When Sc₃BO₆ (space group Pnma, orthorhombic) is calculated with G0W0 with the Bethe-Salpeter equation (from r2SCAN), the lowest zero-momentum exciton energy EX (G0W0/BSE) is 6.17 eV and the calculated exciton binding energy Eb accounted for in the optical band gap is 1.07 eV. We ran G0W0 with the Bethe-Salpeter equation (from r2SCAN) on wolframite InTaO4 (space group P2/c) and found that its lowest zero-momentum exciton energy EX (G0W0/BSE) is 5.25 eV and its calculated exciton binding energy Eb accounted for in the optical band gap is 0.66 eV. We ran G0W0 with the Bethe-Salpeter equation (from r2SCAN) on Ag₂Mg₂TeO₆ (space group C2/m, monoclinic) and found that its lowest zero-momentum exciton energy EX (G0W0/BSE) is 3.00 eV and its calculated exciton binding energy Eb accounted for in the optical band gap is 0.40 eV.